Computed values

formula, symmetry, case, method, remark, result
KYbO2, "R-3m, no. 166", -, HSE, -, effective mass of electrons 0.42 m_0
Cu2In, C2/m, -, MACE-MPA-0 (machine-learned potential), doubtful: it relaxed to a cell whose proportions differ from the given one's by over 8%, cell volume per atom 16 Å3/atom
BaSrCdLaTe4, "Imma, no. 74", Imma atomic arrangement with 50% mixed pairs, HSE, "doubtful: the average over energy may be far from the value at the Fermi level itself, and can even change the other way", DOS within ~0.4 eV of EF 0.408 states/eV per atom
NbOBr2I, "C2, no. 5", -, DFT-LDA, doubtful, effective mass of electrons 3.41 m_0
Co2B, "Fddd, no. 70", -, r²SCAN, -, enthalpy of formation -0.2 eV per atom
TiVB2, P21/c, -, r²SCAN, -, lattice constant a 5.975 Å; lattice parameter b 4.447 Å; lattice constant c 5.893 Å; crystallographic density Dx 5.109 g cm⁻³; mean nearest-neighbour distance 2.020 Å; angle β between the conventional lattice vectors a and c 90.00 deg
Rb3K2LiSb2, "R-3m, no. 166", -, GGA-PBEsol, -, VRH shear modulus G 6.13 GPa; Hill-averaged Young's modulus 15.90 GPa; elastic stiffness constant C11 27.84 GPa; elastic stiffness constant C12 10.02 GPa; elastic stiffness constant C13 2.64 GPa
C4H6N2Se3, "P2_1/c, no. 14", at the lattice parameters of C4H6N2S3, HSE06+D3, -, effective mass of electrons 1.92 m_0